Simulation summary

Compound; System; Functional; Remark; ¹¹⁵In nuclear quadrupole coupling constant (C_Q) [MHz]
amorphous InGaZnO4; In atom (bonded to 6 O at 2.11 to 2.33 Å), defect-free, quenched sample 4; LAK on r2SCAN geometries; "such values missed their lab check, which had only other elements; a learned potential made the glass"; -151